When CoCu3 (space group Pmm2) is calculated with RPBE, the net moment is 0.4 μB per atom.
When RbPdCoF5 (space group Imma) is calculated with r2SCAN, the net moment is 0.4 μB per atom.
When Ti3Mo3C2N4 (space group P3m1) is calculated with r2SCAN, the density is 7.003 g/cm³, the mean distance to the nearest neighbour is 2.148 Å, the lattice constant a is 2.928 Å, the lattice constant c is 16.33 Å and the mean distance from the Ti site to its 6 nearest neighbours is 2.139 Å.
We ran PBE on Y2Ti2O3S3 (space group P-4m2) (pressurized to 5 GPa) and found that its net moment is 0.1 μB per atom.
We ran PBEsol on Sr2CrN3 (space group P-1) and found that its mean electron mass is 1.22 electron masses.
We ran PBE on TaRe2Mo2P5 (space group Amm2) and found that its longest distance from Ta to its first shell of neighbours is 2.499 Å.
We ran PET-OMat-S (machine-learned potential) on TiAs (space group P63/mmc) (+1% (0001) biaxial strain) and found that its energy relative to the unstrained cell is 1.759 meV/atom and its mean in-plane stress, positive in tension is 1.615 GPa.
We ran r2SCAN on WSnSe2Te2 (space group P3m1) and found that its density of states within about 0.2 eV of the Fermi level is 0.331 states/eV per atom.
We ran PBE on Hf6Co8Ni8P7 (space group Fm-3m) and found that its lattice constant a is 11.23 Å.
We ran PBEsol on hexagonal Mg2Ni (space group P6222) (+2.4% biaxial strain in the (10-10) plane, other dimensions held) and found that its density of states within about 0.4 eV of the Fermi level is 0.535 states/eV per atom, its energy relative to the unstrained cell is 9.535 meV/atom and its mean in-plane stress, positive in tension is 3.560 GPa.
We ran PBE on TiNbSiGe (space group Pmm2) (+2% (001) biaxial strain) and found that its volume is 17 Å³ per atom.
When LaIr3GeSi (space group P6/mmm) is calculated with r2SCAN, the density of states within about 0.4 eV of the Fermi level is 0.275 states/eV per atom.
When CsAsBr4 (space group Cmmm) (in the CsAsI4 lattice) is calculated with LDA, the computed band gap is 1.3 eV.
We ran rSCAN on CaBrCl (space group P2/m) (+2.4% biaxial strain parallel to (001), zero out-of-plane strain) and found that its hole mass (harmonic mean over directions) is 2.179 m_e.
When SiC (cubic, beta, F-43m) is measured, the formation enthalpy is -65.3 kJ/mol (298.15 K). We ran LDA on SiC (space group P63mc) (remark: doubtful: it includes the strain energy of another functional's geometry) and found that its energy of formation is -0.3 eV per atom.
We ran HSE03 on Ta2Mo2O11 (space group R-3m) (at 8 GPa) and found that its computed smallest direct gap is 3.987 eV.